DFT results

[r2SCAN+D4] In3Ga2As3Sb2 [Imm2]: cell volume per atom = 28.3 Å³ per atom
[SevenNet-l3i5 (machine-learned potential)] PtCo4Ti [F-43m]: cell volume per atom = 12.4 Å³ per atom
[LDA] VNb2CN2 [Cm] (remark: doubtful: it includes the strain energy of another functional's geometry): E_form = -1.11 eV/atom
[PBEsol] WCrCl2F4 [C2/m]: net spin moment = 0.21 μB/atom
[N12] Co2YCaGe2 [C2/m]: electronic DOS in a window of about ±0.4 eV centered on the Fermi energy = 0.831 states/eV per atom
[PBEsol] Hf2Ir [P4/mmm]: C33 = 207.6 GPa, C44 = 81.27 GPa, free-carrier plasma energy averaged over all directions = 4.306 eV, ω_p (basal plane) = 4.738 eV, intraband plasma frequency ω_p (E ∥ c) = 3.275 eV, product of resistivity and electron mean free path, averaged over directions = 11.54 10⁻¹⁶ Ω m²
[HISS] Co2NbSi2 [I4/mmm]: cell volume per atom = 12.2 Å³ per atom
[HSE12s] Sn2AuPd2 [C2/m]: electronic DOS in a window of about ±0.4 eV centered on the Fermi energy = 0.260 states/eV per atom
[PBE0] Na4Br3I [Pm-3m]: K_0 = 19 GPa
[PBEsol] Na4OBrI [I4mm]: electron effective mass = 0.29 m0
[PET-MAD-S 1.6 (machine-learned potential)] InB4As5 [Imm2]: E_form = 0.02 eV/atom
[MEAM (force field)] Cu5Co [P4/mmm], uniaxial strain ε = +0.75% along [001]: cell volume per atom = 11.8 Å³ per atom